Simulation summary

Within rev-vdW-DF2, adsorbed AlCp(N(CH₃)₂)2 on the Al–Ir-terminated (110) surface of IrAl is found to have a nearest-neighbour Al_ads–Ir_surf distance of 2.50 Å, a shortest bond from adsorbate Al to surface Al of 2.65 Å, a nearest-neighbour N_ads–Ir_surf distance of 2.26 Å, a nearest-neighbour C_ads–Ir_surf distance of 2.19 Å, a nearest-neighbour C_ads–Al_surf distance of 2.30 Å and a maximum Al–N bond distance in the adsorbate of 1.96 Å.